an isolated pair of neutral P and Sb atoms, lowest electronic state found, relative to the separate atoms | scalar-relativistic PBE0 (remark: not checked against measurements) | interaction energy at a separation of 0.7 Å 507.8 eV | interaction energy at a separation of 0.8 Å 308.2 eV | interaction energy at a separation of 0.9 Å 192.8 eV | interaction energy at a separation of 1 Å 125.0 eV | interaction energy at a separation of 1.1 Å 83.12 eV | interaction energy at a separation of 1.2 Å 55.67 eV
perovskite CaTiO3 with 2 La substituting for Ca and 1 Ca vacancy per 8 formula units, lowest arrangement found, stress-free, space group Pmm2, pseudocubic axes a ≤ b ≤ c, single domain at 0 K and fixed strain | PBEsol (remark: the same calculation in r2SCAN+rVV10 missed its lab check; the perovskite cell's tilts and polarity may come from its cation order; a very soft mode makes the permittivity uncertain along one axis; the cell is polar, so this may be a frozen ferroelectric's response; r2SCAN+rVV10 overestimates undoped CaTiO3's permittivity) | orientationally averaged static dielectric constant 115 | ε_a(0) 189 | ε_b(0) 110 | c-axis static κ 44.9
wurtzite AlN (P63mc), O on N's site next to a vacancy of Al, charge -1, spin 1/2, about C1 symmetry, nucleus: Al with 4 N at 1.87 to 1.89 Å, 1.88 Å from the atom with the most spin | HSE06 (remark: the isotropic part lacks core polarization) | smallest-magnitude principal component of A(²⁷Al) -22.6 MHz | aluminum-27 A-tensor principal value ranked second by magnitude -26.5 MHz | principal ²⁷Al hyperfine coupling of largest magnitude -27.0 MHz
single Fe atom on freestanding InSe monolayer with one Se vacancy in the top Se layer, adsorption from the upper side, 63 sheet atoms per supercell | r²SCAN+rVV10 | highest occupied molecular orbital (HOMO) energy with respect to the vacuum on the atom's side of the sheet -5.43 eV | lowest unoccupied eigenvalue aligned to the electrostatic vacuum potential on the atom's side -4.60 eV
isolated Be⁰–Y⁰ atom pair, b = 0 trajectory on the lowest electronic state found, as a function of relative translational energy | scalar-relativistic MP2 (remark: not checked against measurements; less sure, as one determinant describes the pair poorly) | turning-point distance for a collision energy of 3 eV 1.773 angstrom | turning-point distance for a collision energy of 10 eV 1.358 angstrom
gaseous HfHCl3, name: trichlorohydridohafnium | ωB97M-V//ωB97X-D3(BJ) (remark: not checked against measurements) | IP_vert 11.76 eV | adiabatic ionization energy 10.73 eV | EA (vertical) 0.61 eV | EA (adiabatic) 1.00 eV | vertical photodetachment energy of the anion 1.93 eV
a free-standing (101) film of 6 cation layers cut from tetragonal (P42/nmc) HfO2, indexed on a 3.6 × 3.6 × 5.2 Å cell, bare | r²SCAN+rVV10 (remark: not checked against measurements) | average bond length of 3-fold coordinated surface O 2.22 angstrom | mean net Bader charge of surface O coordinated to 3 metal atoms -1.34 e | average bond length of 4-fold coordinated surface O 2.19 angstrom | mean net Bader charge of surface O coordinated to 4 metal atoms -1.33 e
InGaZnO4 (amorphous), Zn atom (bonded to 4 O; 2.87 Å from the defect) at interstitial H (charge -1; as H on metal; nearest metals Ga at 1.6 Å, Zn at 2.9 Å, Ga at 3.2 Å, In at 3.2 Å and Ga at 3.3 Å) | HSE06 on r²SCAN geometries (remark: such values missed their lab check; a learned potential made the glass; usually not the lowest form at this charge) | ⁶⁷Zn NMR quadrupolar coupling parameter C_Q 14.4 MHz
CH3O adsorbed on Mo/N-terminated β-Mo2N(001) | RPBE//rev-vdW-DF2 (remark: the same calculation in rev-vdW-DF2 missed its lab check) | ΔE_form with CH4, H2O and H2 gases as the energy reference 0.66 eV
step Ta(CH3)Br4* + H* → TaBr4* + CH4* on Al3Ta(110) with Al termination | harmonic transition-state theory on r²SCAN+rVV10//rev-vdW-DF2 (remark: the same calculation in rev-vdW-DF2 missed its lab check on barriers) | log10 of the reverse rate coefficient in s⁻¹ per surface site at 300 °C, for unit coverages of the reacting species -6.4
aqueous-phase Si–N bond cleavage by H2O in the silicon nitride model cluster Si(NH2)(OH)2-NH2, 3 further explicit waters, in pure water, a second alternative to the lowest path found, associative path | LC-ωPBE-D3(BJ)/SMD//B3LYP-D4 (remark: this method missed its lab check; ωB97M-V's Si-N barriers are far below those from measured etch rates) | ΔG‡(25 °C, largest rise from reactants or any earlier minimum) 56.2 kJ mol⁻¹
clean molybdenum (110) surface, MoO2Cl2 adsorbed on a full inhibitor layer of ethanethiol (bound by EtSH → C2H5S* + ½ H2; 5.9 per nm²), less one molecule per cell,, 1.54 nm² surface unit cell, gas-phase pressure of 10 Pa | transition-state theory on r²SCAN+rVV10 (remark: not checked against measurements; it binds more strongly between the inhibitors; the adsorbed precursor is ionized, so this holds only at about one per cell; with estimated vibrations) | log10 θ_eq of the intact molecule at 400 °C, neglecting reactions -4.0
Ni2Al3 (11-21) surface (P-3m1), outer planes as cut: Al/Ni/Al/Al at depths of 0.0/0.3/0.7/1.2 Å, axes: 4.0 × 4.0 × 4.9 Å | r²SCAN+rVV10//rev-vdW-DF2 (remark: not checked against measurements) | E_surf (at mid-range chemical potentials) 2.23 J/m^2
amorphous Si3N4 film surface with NH2 and NH site densities of 4.3 and 4.3 nm⁻², respectively, reaction N-H* + Hf(OtBu)4 → N-Hf(OtBu)3* + tBuOH (Hf(OtBu)4 = tetrakis(tert-butoxo)hafnium) at a full inhibitor layer of butanal (bound by butanal → C4H8O*; 0.9 per nm²), surface cell area 1.16 nm² | r²SCAN+rVV10 (remark: an unconfirmed saddle; one patch of a glass that a learned potential made; the slab has a lower form) | transition-state H–O distance (reacting atoms) 1.24 angstrom | transition-state Hf–N distance (reacting atoms) 2.34 angstrom | transition-state N–H distance (reacting atoms) 1.28 angstrom | transition-state Hf–O distance (reacting atoms) 2.29 angstrom
Ca-doped monoclinic ZrO2 (P21/c) with Ca on 3.12% of cation sites and charge-compensating vacancies on 1.56% of O sites, on a (111) polar-phase template at +1% epitaxial strain, in its own energetically favored orientation, one Zr31CaO63 quasirandom configuration | LDA (remark: not checked against measurements) | smallest pseudocubic lattice constant 4.913 angstrom | b_pc (a_pc ≤ b_pc ≤ c_pc) 5.052 angstrom | max(a_pc, b_pc, c_pc) 5.280 angstrom
gas-phase dissociation 4-MeOC6H4NH2 → C7H7O (SMILES COc1cc[c]cc1) + NH2, parent molecule: 4-methoxyaniline | r²SCAN-D4//ωB97X-D3(BJ) (remark: not checked against measurements) | bond dissociation energy at 0 K 4.14 eV